Simulation summary

| Compound | Space group | Theory | ΔEf [eV atom⁻¹] |
|---|---|---|---|
| La4ZnAg2In | R-3m | BEEF-vdW | -0.35 |